Formula	Case	Method	Bond length between cobalt and the ligand's carbonyl O [angstrom]	Shortest bond distance between cobalt and an aqua ligand [angstrom]	Longest Co–OH2 bond length [angstrom]
[Co(C₅H₇O₂)(H₂O)₄]²⁺(aq)	octahedral, singlet, ligand bound by 2 carbonyl O; ligand, in any protonation state: acetylacetonate	B3LYP-D4/C-PCM with no outer waters	1.850	1.928	1.959